With DFT-r2SCAN, we obtain for CsCl-type sodium bromide (space group Pm-3m, No. 221) (remark: doubtful: it includes the strain energy of another functional's geometry) an energy relative to the rocksalt structure of 156.4 meV/atom.
With DFT-PBEsol, we obtain for ThRu<sub>2</sub>Sn<sub>2</sub> (space group I4/mmm, No. 139) a lowest optical phonon at the zone centre (negative if imaginary) of 36.88 cm⁻¹.